Simulation summary

HSE12s gives the (101) surface of Ca5Mg4Y in P4/mmm (3.8 Å thick film) a work function of 3.0 eV.
r2SCAN+SOC predicts that the (010) surface of Ti3InN in C2/m (6.2 Å film) has a work function of 3.8 eV.